## Te (C2)
DFT-LDA results
lattice constant a: 7.369 angstrom
unit cell dimension b: 4.256 angstrom
c-axis length: 5.913 angstrom
mass per unit volume: 6.856 g/cm3
⟨d_NN⟩: 2.893 angstrom
mean Te–neighbor distance (2 nearest neighbors): 2.894 angstrom
experiment: Te (hexagonal-rhombohedral, P3121): density 6.24 g/cm³ (293 K)

## (11-20)-oriented TaNb2N3 surface (P-6m2), 4.4 Å film
DFT (r2SCAN) results
γ_surf: 3.31 J/m2

## (100)-oriented GaAlN2 surface (Pmn21), 7.9 Å film
PET-OMat-S (machine-learned potential) results
γ_surf: 1.97 J/m2

## zircon-type BiVO4
DFT (r2SCAN) results
calculated lowest direct band-gap energy E_dir: 2.748 eV

## (111)-oriented ThTl3 surface (Pm-3m), 11.0 Å film
optB86b-vdW results
calculated energy band gap: 0.00 eV
experiment: bulk ThTl3 (Pm-3m): band gap 0 eV (a metal, no gap)

## Sn5ZnO6 (Pm)
PBE+D3(BJ) results
lowest zone-center optical phonon frequency (negative if imaginary): 50.35 cm⁻¹
mean electronic dielectric constant ε_∞: 7.430
polarization-averaged long-wavelength refractive index: 2.726

## Co2PtCu2Al5 (P4mm)
DFT (PBEsol) results
lattice constant a: 2.888 angstrom
c-axis length: 15.02 angstrom

## KSn2Cl5 (I4/mcm)
SCAN results
remark: doubtful: it includes the strain energy of another functional's geometry
enthalpy of formation: -1.42 eV atom⁻¹

## (010)-oriented CuAl3 surface (C2/m), 8.4 Å film
DFT (PBEsol) results
γ_surf: 1.11 J/m2

## ScSbSe2Te (R3m), sheet, 1 layer
PBE+D3(BJ) results
electron band mass: 0.12 m₀

## InAl2N3 (P63mc), O_N (next to 1 Al and 3 In), 1 in 18
DFT (PBEsol) results
substitutional energy: -2.09 eV

## zinc-blende SiGe (F-43m)
PW91 results
calculated width of the largest electronic gap close to E_F: 0.588 eV
calculated E_gap (HOMO-LUMO): 0.588 eV
experiment: Si0.5Ge0.5 (alloy, amorphous): optical gap 1.45 eV (film, hydrogenated a-Si,Ge:H, about 50 at.% Ge, glow discharge, Tauc plot)

## YScInN3 (Imm2)
DFT (PBE) results
electron band mass: 0.40 m₀

## Ta3CN2 (Cm), P_N (site 1 of 2), 1 in 12
DFT (PBE) results
remark: doubtful: it includes the strain energy of another functional's geometry
substitutional energy: 2.49 eV

## (311)-oriented delta′-LiAl3 surface, 12.1 Å film
PBE+D3(BJ) results
remark: doubtful: it includes the strain energy of another functional's geometry
γ_surf: 1.30 J/m2

## Hf2SSeTe2 (P3m1), La_Hf (site 2 of 4), 1 in 12
DFT (PBE) results
remark: doubtful: it includes the strain energy of another functional's geometry
substitutional energy: 0.34 eV

## (10-10)-oriented 2H-ZnSe surface, 6.9 Å film
HSE06@PBE results
calculated lowest direct band-gap energy E_dir: 2.880 eV
experiment: bulk ZnSe (wurtzite, P63mc): band gap 2.83 eV

## PtNiAl3 (P3m1)
MACE-MPA-0 (machine-learned potential) results
remark: without LO-TO splitting
highest optical phonon frequency at Γ: 356 cm⁻¹

## SnGe2O6 (C2)
rigid-ion Morse (force field) results
remark: doubtful: the cell and its end members may not have kept one structure
mixing energy relative to GeO2 and SnO2 in the R32 structure: -3.564 meV per atom

## Hf2Ti3N5 (Immm), (001) surface, 7.6 Å film
DFT (PBEsol) results
⟨d_NN⟩: 2.098 angstrom
z_max − z_min of the slab's atomic positions: 5.896 angstrom
shortest interatomic distance: 2.062 angstrom

## In2Bi (P63/mmc), neutral V_In (11-fold site), 36-atom cell
DFT (PBEsol) results
mean outward relaxation of the nearest neighbours around the defect: -0.060 angstrom
displacement d_max of the most displaced host atom: 0.102 angstrom

## TiRuNiAl (P4mm), (110) surface, 4.3 Å film
DFT (PBE) results
remark: doubtful: it includes the strain energy of another functional's geometry
γ_surf: 1.88 J/m2

## (001)-oriented rock-salt MgS surface, 10.4 Å film
HSE06@PBE results
calculated energy band gap: 4.01 eV

## InGa3As2Sb2 (Pm)
DFT-LDA results
enthalpy of formation: -0.18 eV atom⁻¹